Calculated properties

compound	symmetry	system	functional	remark	result	measured
cubic WO3	-	-	DFT (PBE)	-	computed VBM–CBM gap 0.59 eV	WO3 (phase not stated): band gap 2.8 eV (indirect, approximate)
SrHfP2	R-3m	at 1 GPa	DFT (PBEsol)	-	DOS near E_F (about ±0.2 eV) 0.156 states/eV per atom; Fermi velocity averaged over the Fermi surface 6.046 10⁵ m/s	-
Li7SbO6	R3, no. 146	[1-100], [11-20] shear strain component = +3.6%	DFT (PBEsol)	-	⟨d_NN⟩ 1.917 angstrom; shortest bond length from O to its first coordination sphere 1.836 angstrom; distance from oxygen to the furthest atom in its first coordination sphere 2.099 angstrom	-
NbTiCSi	R3m, no. 160	-	PET-OMAD-S (machine-learned potential)	-	Hill-averaged shear modulus G_H 61.80 GPa; Hill Young's modulus E_H 165.6 GPa; elastic stiffness constant C11 269.5 GPa; elastic stiffness constant C12 112.1 GPa; elastic stiffness constant C13 120.6 GPa; elastic stiffness constant C33 310.0 GPa	-
MnTiO3 (manganese titanium oxide)	R3c, no. 161	(0001) in-plane biaxial strain of +3%	DFT (PBE)	doubtful	orientationally averaged effective hole mass (harmonic average) 4.945 m0	-
face-centered cubic Sb	-	-	DFT-LDA	-	DOS near E_F (about ±0.2 eV) 0.682 states/eV per atom	-
FeNiSi2	P21	-	DFT (PBE)	-	volume 11.1 Å³ per atom	-
ordered Ba0.5Ca0.5H2	Pmn21, no. 31	-	PBEsol+D3(BJ)	-	electron effective mass 1.14 m0	-